{"formula": "AlGaIn₂O₆", "sg": "P6̄m2", "case": "at 5 GPa", "xc": "PBEsol+D3(BJ)", "average volume per atom [A^3/atom]": 11.0}
{"formula": "Zr3Co6Al2In", "sg": "Immm", "xc": "r2SCAN", "total magnetic moment per atom [μ_B/atom]": 0.25}
{"formula": "CdAlInO4", "sg": "Imma", "xc": "DSH", "calculated band-gap energy [eV]": 4.21}
{"formula": "Mo₅Pt₃", "sg": "Cmmm", "case": "on the lattice of Nb5Pt3", "xc": "HSE03", "near-Fermi-level density of states (DOS, window half-width ≈ 0.2 eV) [states/eV per atom]": 0.800}